r2SCAN predicts that the (1 0 0) facet of monoclinic Nb1 W4 [C2/m] (13.0 Å film) has a density of states within about 0.2 eV of the Fermi energy of 0.568 states/eV per atom.
PET-OMat-S (machine-learned potential) gives a neutral Fe-site vacancy (VFe) in tetragonal Co1 Fe1 Zr4 [I422] (24-atom cell, from the pure elements) an energy of formation of 1.53 eV.
HSE06 gives the (010) surface of Zr3Ti2N5 [Immm] (6.7 Å film) (remark: doubtful: it includes the strain energy of another functional's geometry) a surface energy γ of 1.38 J m-2.
HSE03 predicts that Zn substituting for Ga in Ba4SrGaAl5 [P-6m2] (1 in 4) has a density of states within about 0.4 eV of the Fermi energy of 0.583 states/eV per atom.
PET-OMat-S (machine-learned potential) gives cubic Al1 Nb1 Ni1 Ru1 [F-43m] a C11 of 194.4 GPa, a C12 of 195.3 GPa and a C44 of 78.38 GPa.
r2SCAN gives Au substituting for Pt (site 3 of 4) in HfPt9Sn2 [P4/mmm] (1 in 36) a unit-cell edge length a of 4.022 angstrom, a c-axis length of 12.09 angstrom, a ⟨dNN⟩ (dopant site, 12-fold coordination) of 2.876 angstrom and a relative variation of the volume per atom of 0.353 %.
vdW-DF-cx predicts that tetragonal Ni4 P2 Sr1 [P42/mnm] has a theoretical electronic band gap of 0.00 eV.
HSE06 gives the (11-20) facet of trigonal Ba1 O6 Pt1 Te1 [P312] (10.5 Å film) (remark: doubtful: the cells may differ in a second way, such as a distortion that only some of them made, so their differences needn't come from the stated change) an electron affinity χ of 4.08 eV.
MACE-MPA-0 (machine-learned potential) gives the (1 0 0) facet of tetragonal ordered Ca3Ga0.5Al0.5 [I4/mmm] (10.5 Å film) a surface energy γ of 0.51 J m-2.
LDA gives the (1 1 0) facet of tetragonal Hf1 P2 Sc1 [I41/amd] (9.2 Å film) (remark: doubtful: it includes the strain energy of another functional's geometry) a surface energy γ of 1.94 J m-2.
r2SCAN gives MgMnNi2N [P4/mmm] a density of states within about 0.4 eV of the Fermi energy of 0.569 states/eV per atom, a spin polarisation in the vicinity of the Fermi level of -17.76 %, a shear modulus (VRH average) of 73.31 GPa, a Young's modulus (Voigt–Reuss–Hill average) of 189.9 GPa, a C11 of 264.1 GPa and a C12 of 104.9 GPa.
vdW-DF3-opt1 gives LiZnPO4 [I-4] a theoretical electronic band gap of 4.16 eV.